{"compound": "tetragonal niobium(IV) oxide", "space_group": "I41/amd, tetragonal", "system": "at 6 GPa", "method": "rSCAN", "remark": "doubtful: it includes the strain energy of another functional's geometry", "enthalpy relative to the fluorite structure [meV/atom]": -126.8}
{"compound": "B2 IrAl", "method": "PBE", "mean Fermi velocity [10⁵ m/s]": 3.784}